Computed values

We ran SG4 on germanium carbide (space group Iba2) and found that its electronic density of states near the Fermi level (within about 0.2 eV) is 0.030 states/eV per atom.

When LiCa2NS (space group P4/mmm) is calculated with PBEsol (remark: without LO-TO splitting), the highest optical phonon frequency at Γ is 669 cm^-1.

We ran r2SCAN on Ba₂Ag₂SeTeF₂ (space group P4mm) (biaxially strained by +1.5% in the (100) plane) and found that its lowest q = 0 optical phonon frequency ν_opt (minus sign if imaginary) is 36.90 cm^-1.

We ran HSE06 on Li₂PbGeSe₂S₂ (space group Fmm2) and found that its mean separation ⟨d⟩ between sulfur and its 3 closest neighbors is 2.399 Å.

When Nb₄VCN₄ (space group P6̄m2) is calculated with HSE12s+SOC, the calculated band gap is 0.00 eV.

When V₃Ta₂MoC₆ (space group P4mm) is calculated with SevenNet-0 (machine-learned potential), the elastic tensor component C44 is 39.93 GPa, the ν_VRH is 0.411, the longitudinal acoustic velocity (polycrystalline average) is 6.445 km s⁻¹, the transverse acoustic velocity v_T in polycrystalline form is 2.502 km s⁻¹ and the Debye temperature derived from elastic moduli is 391.0 K.

When strontium metasilicate (space group Pm3̄m) (under an applied pressure of 15 GPa) is calculated with AM05, the ε(0) is 14.5. In experiments on SrSiO3 (C2/c) at ambient pressure, the static permittivity is 7 (approximate value).

When Sc₂Se₂Te (space group Immm) (under an applied pressure of 2 GPa) is calculated with HSE06, the calculated band gap is 1.25 eV.